Ga-Zn-O in the amorphous phase (Ga:Zn at. ratio 1:2), Zn atom (bonded to 5 O; to 4 O without the defect; 2.53 Å from the defect) at interstitial H (charge +1; as a hydroxyl; nearest metals Ga at 2.2 Å, Ga at 2.4 Å, Zn at 2.5 Å, Zn at 2.7 Å and Zn at 2.9 Å); DFT-r2SCAN (remark: not checked against measurements; a learned potential made the glass; without the cell's charged background, about 0.2 eV higher per unit of positive charge; with the core hole its sign may differ); initial-state Zn 1s binding-energy shift (relative to its element's mean in the defect-free film): 0.44 eV; initial-state Zn 1s binding-energy shift (relative to the same atom without the defect): 0.36 eV